DFT results

gaseous HfH(NMe2)2⁺, singlet, cation of: bis(dimethylamido)hydridohafnium by ωB97X-D3(BJ) → Hf-H distance (center to ligand) 1.849 Å, Hf-N distance (center to ligand) 1.957 Å, H-Hf-N angle 114 degrees, N-Hf-N angle 115 degrees
wurtzite GaN doped with 8.33% Gd on the cation sites, (0001) thin film under -3% biaxial strain, one quasirandom Ga$_{44}$Gd$_{4}$N$_{48}$ supercell, monodomain state by LDA (remark: not checked against measurements) → elastic constant C11 356 GPa, elastic constant C12 173 GPa, elastic constant C13 129 GPa, elastic constant C33 397 GPa, elastic constant C44 74 GPa
β-Ga$_{2}$O$_{3}$ (space group C2/m, no. 12), arsenic replacing oxygen (As$_{O}$), charge +1, on the O site with 3 Ga at 1.84 to 1.94 Å, atom: O with 1 As at 1.94 Å and 3 Ga at 1.97 to 2.23 Å, 1.9 Å from the defect by r2SCAN → Bader charge of O (ground state) -1.23 e, change in the Bader charge of O (from the perfect crystal) 0.07 e
gaseous Te(SH), name: (sulfanyl)tellurium by ωB97X-D3(BJ) → Te-S distance 2.323 Å
gas-phase reaction InHBr2 → InBr2 + H by CCSD(T)//PBE0-D3(BJ) (remark: not checked against measurements) → bond dissociation enthalpy at 298 K 277.1 kJ/mol
NaTl-type CdLi, DFT-r2SCAN optimised crystal structure by PBEsol → ballistic conductance per area (across the (001) plane) 0.745 ×10¹⁵ S/m², ballistic conductance per area (across the (110) plane) 0.723 ×10¹⁵ S/m², ballistic conductance per area (across the (111) plane) 0.748 ×10¹⁵ S/m²
the aqueous cleavage of the Si-As bond of Si(OH)3-AsH2 (a cluster model of arsenic-doped silicon) by OH⁻, 3 further explicit waters, etchant at 1 mol/L, associative path by B3LYP-D4/C-PCM (remark: this method missed its lab check) → Gibbs energy rise at 25 °C (between the two points that set ωB97M-V's barrier) 70.0 kJ/mol
Br–Hg pair (neutral atoms, isolated), collision: head-on, energy: CM frame, electronic state: lowest found by scalar-relativistic LDA (remark: not checked against measurements) → distance of closest approach (at 1000 eV) 0.704 Å, distance of closest approach (at 3000 eV) 0.515 Å
MgPd5P (space group P4/mmm), r2SCAN structure by r2SCAN + spin-orbit coupling → mean Fermi velocity 6.49 ×10⁵ m/s
gas-phase reaction GeCl3(OSiH3) → GeCl3 + OSiH3 by a collision-limit estimate on ωB97M-V//PBE0-D3(BJ) (remark: not checked against measurements) → log10 of an upper bound on the high-pressure rate constant in s⁻¹ (200 °C) -27.5, log10 of an upper bound on the high-pressure rate constant in s⁻¹ (300 °C) -19.5, log10 of an upper bound on the high-pressure rate constant in s⁻¹ (400 °C) -13.9
4H-SiC (space group P63mc), As on Si's site next to O on C's site, 4H polytype, charge +2, spin 1/2, on the hexagonal site of C and the quasi-cubic site of Si, about Cs symmetry, nucleus: C with 4 Si at 1.86 to 1.90 Å, 4.62 Å from the atom with the most spin, mean of 2 alike by r2SCAN on HSE06 geometries (remark: in a test radical the isotropic part was over 25% off the all-electron value) → isotropic ¹³C hyperfine coupling a 14.1 MHz, axial ¹³C hyperfine coupling b (A∥ = a + 2b) 1.97 MHz
near-interface O vacancy with 2 N substituting for 2 adjacent O in model 2 of a-SiO$_{2}$ on a-InGaZnO$_{4}$, within non-crystalline SiO$_{2}$, 0.4 Å from interface no. 1 by HISS (remark: one site in one model; one charge is only metastable; includes a wider rearrangement of the stack; the same calculation in HSE06 missed its lab check) → transition level above valence band of amorphous InGaZnO4 (0/-1) 5.40 eV, transition level above valence band of amorphous InGaZnO4 (0/-2) 4.45 eV